Calculated properties

r2SCAN+rVV10 predicts that a Si atom (in a molecule with no bond to the surface; bonded to N and 3 C; one of 2 alike) of intact adsorbed SiMe3(NHSiMe3) on Si(100)-(2×1) with one OH and one H coadsorbed on each dimer in a non-alternating arrangement along the row (coverage = 0.85/nm2) (remark: the surface is metastable, as it has a lower form) has a bond length Si-N of 1.76 Å, a shortest bond length Si-C of 1.86 Å, a longest bond length Si-C of 1.87 Å and a height above the adsorbate-free surface's top heavy atom of 2.5 Å.
r2SCAN+rVV10 gives a Si atom (in C4H12NSi; bonded to N and 2 C, and to 3 Ta of the surface) of reacted SiMe2(NMe2)2 (split into C4H12NSi (on Ta), C2H5N (on Ta) and H (on Ta)) on bare Ta(110) (coverage 0.81 per nm²) (remark: other products may be lower) a bond length Si-N of 1.86 Å, a shortest bond length Si-C of 1.89 Å, a longest bond length Si-C of 1.91 Å, a shortest bond length Si-Ta (to the surface) of 2.72 Å, a longest bond length Si-Ta (to the surface) of 2.80 Å and a height above the adsorbate-free surface's top heavy atom of 2.2 Å.